DFT results

When a surface Zr atom (bonded to 6 O, and to Cl of the adsorbate; 1.3 Å below the adsorbate-free surface's top heavy atom) beside the adsorbed product of the step MoO2Cl2 → MoO2Cl* + Cl* on bare m-ZrO2(-111) surface (coverage 0.75 per nm²) is calculated with r2SCAN on r2SCAN+rVV10 geometries (remark: the product may have lower forms), the atoms-in-molecules (AIM) charge on Zr in the ground state is 2.62 e and the Bader atomic charge q(Zr) in the core-hole final state, hole charge counted is 2.65 e.